LAK ΔSCF on r2SCAN geometries predicts that a hydroxyl's O at interstitial H (charge -1; with two electrons trapped on metals) in a-In–Ga–Zn–O with cation ratio In:Ga:Zn = 1:3:6 (remark: a learned potential made the glass; without the cell's charged background, about 0.2 eV higher per unit of positive charge; some sites may ionize in a larger cell; some sites include a lasting rearrangement of the glass; most sites are probably less stable than at charge +1) has an O 1s XPS binding-energy shift from the element's mean in the defect-free film (16-site average) of 1.23 eV, an O 1s chemical shift with respect to the average O 1s binding energy in the defect-free film, lowest of 16 sites of 0.04 eV, a maximum ΔE_B(O 1s) over 16 sites, referenced to the mean for O in the defect-free film of 2.24 eV, a mean O 1s binding-energy shift of the 6 sites coordinated by 1 Ga and 2 Zn, referenced to the mean for O in the defect-free film of 1.52 eV and an O 1s BE shift vs. the defect-free film's O mean (average of the 3 sites with 2 Zn as bonded neighbors) of 0.65 eV.

HSE predicts that C on O's site next to N on O's site in beta-Ga2O3 in C2/m (charge 0, spin 1/2, on the O site with 3 Ga at a mean 1.87 Å and the O site with 3 Ga at a mean 1.87 Å, about Cs symmetry, nucleus: Ga with 5 O at 1.95 to 2.21 Å and 1 C at 2.01 Å, 2.01 Å from the atom with the most spin) (remark: this charge is never the stable one) has a ⁶⁹Ga quadrupolar coupling constant C_Q of -43.0 MHz, a η_Q of 0.46, a Voronoi atomic spin population ρ of -0.003 electrons, a s-projected spin magnetization within the atom's PAW sphere of -0.007 electrons, an atomic p spin population ρ_p (PAW sphere) of -0.005 electrons and a d-orbital spin population in the atom's PAW sphere of 0.003 electrons.

HSE06 on r2SCAN geometries gives the antiphase boundary on (110) in indium phosphide in No. 216 (translated parallel to the fault from the ideal position, stretched 3% perpendicular to it at constant stress, mechanical work included) (remark: not checked against measurements) a planar fault energy of 466 mJ/m².

optB88-vdW//rev-vdW-DF2 gives the reaction C2H5* + O* → C2H4* + OH* on Ru(10-11) (remark: not checked against measurements) a reaction energy with each species adsorbed separately of 0.14 eV.

DD-RSH-CAM predicts that interstitial Ti in 4H-SiC in P63mc (remark: a lower state may be missing; this method missed its lab check on levels) has a free-to-bound emission linewidth at 300 K (hole capture in charge state +1) of 0.42 eV.

PBE0-D3(BJ) gives the gas-phase reaction W(CO)5(NCMe) → W(CO)5 + MeCN (NCMe: acetonitrile) a reactant W-N distance to the leaving group of 2.155 Å, a total Wiberg-Mayer bond index to the leaving ligand of 0.42, a reciprocal of the compliance constant of the bond that breaks of 150 N/m, a net charge on the dissociating ligand in the undissociated reactant from Bader analysis of -0.04 e and an electronic dissociation energy with fragments kept at their geometries in the reactant of 160 kJ/mol.

r²SCAN predicts that H_i in the interfacial region of Si3N4 on Si(001) (interface 1, 0.5 Å deep in Si, 1 bonded N neighbours when charged +1, 2 bonded Si when charged -1) (remark: one site in one model; one charge is only metastable; the same calculation in HSE06 missed its lab check) has an E(+1/-1) − E_V, with E_V of Si of 0.90 eV.

r2SCAN+rVV10 gives Si:HfO2 (monoclinic P21/c, 12.5% cation substitution, dopants clustered on adjacent sites) (σ = 0, Hf28Si4O64 supercell) (remark: the monoclinic phase is strongly distorted) a mean Bader net atomic charge on silicon of 3.31 e, a mean Bader net atomic charge on hafnium of 2.73 e and a mean Bader net atomic charge on oxygen of -1.40 e.